Within r2SCAN, an In atom (neighbours O at 2.04, 2.06, 2.11, 2.22 and 2.23 Å; nearest metal Ga at 3.09 Å; 3.73 Å from the defect) at an O vacancy with one H 2.9 Å away (charge 0; as H on metal; the missing O was bonded to 3 In and 1 Zn; the metals nearest to the vacant site are In at 2.1 Å, In at 2.2 Å, Zn at 2.3 Å, In at 2.3 Å and In at 3.6 Å) in amorphous InGaZnO_x (In/Ga/Zn molar ratio 4/1/1) (remark: not checked against measurements; a learned potential made the glass; it may ionize in a larger cell; this method's Ga and In couplings were 30 to 70% too small in two measured radicals; the isotropic part lacks core polarization; this form is never the stable one in HSE06) is found to have an A_iso(¹¹⁵In) of 248 MHz, a ¹¹⁵In hyperfine interaction along the principal axis of weakest coupling of 242 MHz, a ¹¹⁵In HFCC (intermediate-magnitude principal component) of 243 MHz and a principal hyperfine parameter A_ii of ¹¹⁵In (largest in magnitude) of 258 MHz.
Within r2SCAN, one Ta interstitial in carbon-doped oxide (SiCOH) with one in four bridges being CH2 (charge +1, mean over cells) (remark: the glass is a bond-switching model) is found to have a Bader charge of tantalum (Ta) at the beginning of the diffusion hop of 2.20 e, a net spin moment at the start of migration of 0.0 μ_B, a distance between Ta and the closest neighboring atom in the initial configuration for migration of 1.77 Å and a glass strain energy at the initial minimum of the migration path of 10.97 eV.
An In atom (neighbours O at 2.13, 2.13, 2.15, 2.19 and 2.20 Å; nearest metal Zn at 2.96 Å; 5.37 Å from the defect) at an O vacancy with one H 2.0 Å away (charge 0; as H on metal; the missing O was bonded to 4 Zn; the metals nearest to the vacant site are Zn at 1.9 Å, Zn at 1.9 Å, Zn at 2.3 Å, Zn at 2.4 Å and Zn at 3.4 Å) in amorphous In-Zn oxide (In:Zn = 1:5) was studied in r2SCAN (remark: not checked against measurements; a learned potential made the glass; it may ionize in a larger cell; this method's Ga and In couplings were 30 to 70% too small in two measured radicals; the isotropic part lacks core polarization; this form is never the stable one in HSE06), where its A_iso(¹¹⁵In) equals 65.9 MHz, its ¹¹⁵In hyperfine interaction along the principal axis of weakest coupling equals 65.0 MHz, its ¹¹⁵In HFCC (intermediate-magnitude principal component) equals 65.1 MHz and its principal hyperfine parameter A_ii of ¹¹⁵In (largest in magnitude) equals 67.8 MHz.
Within RPBE + defect scattering theory, boron at an interstitial site next to a lattice vacancy (B_i–V_Al) in Al (Fm-3m) is found to have a residual resistivity increase per at.% of defects, dilute limit of 3.43 μΩ cm per at.%.
Within HSE06 ΔSCF on r²SCAN+rVV10 geometries, an O atom (in ClHInO; bonded to H and In, and to Ga of the surface; donating an H bond to O) of the adsorbed product of the step O-InCl2* + H2O → O-InCl(OH)* + HCl (earlier: InCl3 monomer binds at O-H and loses Cl as HCl) on a-InGaZnO4 (6.9 OH/nm²) (coverage 0.86 per nm²) (remark: its lab check passed, but had no case like this; one small patch, and a learned potential made the glass; the surface is metastable, as it has a lower form; the product may have lower forms) is found to have an O 1s core ionization energy (relative to the vacuum level of the surface with no adsorbate, calibrated using one experimental peak) of 535.81 eV and a binding energy offset of the oxygen 1s photoemission peak from the substrate's own peak of 1.28 eV.
Within r2SCAN, C on O's site with added H near the interface of amorphous Al2O3 on amorphous InGaZn4O7 (6.6 Å into the amorphous InGaZn4O7 from interface 1) (remark: one site in one model; the glass itself may hold the carrier; the passivant doesn't stay bonded at the defect; includes a wider rearrangement of the stack; an unsure charge correction; its depth differs with its charge; the same calculation in HSE06 missed its lab check) is found to have a defect level (+7/+5) above E_V of a-InGaZn4O7 of 0.94 eV.
Within HSE06 + transition-state theory with r²SCAN prefactors, interstitial H in amorphous In-Al-O with an In/Al atomic ratio of 2/1 (mean over sites) (remark: a learned potential made the glass; not checked against measurements) is found to have a log10 of the proton hop rate (s⁻¹) to another O, lowest-barrier hop, charge state +1, 100 °C of 4.2, a log10 of the proton hop rate (s⁻¹) to another O, lowest-barrier hop, charge state +1, 250 °C of 6.6 and a log10 of the proton hop rate (s⁻¹) to another O, lowest-barrier hop, charge state +1, 400 °C of 7.9.
Within RPBE on rescaled rev-vdW-DF2 geometries, a single iridium atom in place of Ti in the top plane of the Si/Ti-terminated C54 TiSi2 (131) surface (axes a < b < c) (remark: the same calculation in rev-vdW-DF2 missed its lab check on pure metals) is found to have a substitution energy of Ir for Ti relative to bulk Ir and bulk Ti of -0.81 eV and an energy of segregation from the corresponding site 4.6 Å deep to this site (negative if favorable) of -1.20 eV.